First-principles data

With DFT-PBEsol, we obtain for a (1 0 0)-oriented surface of ordered Sn0.5Si0.5O2 [No. 31] (6.0 Å thick) (remark: doubtful: the cells may differ in a second way, such as a distortion that only some of them made, so their differences needn't come from the stated change) an electron affinity (EA) of 6.2 eV.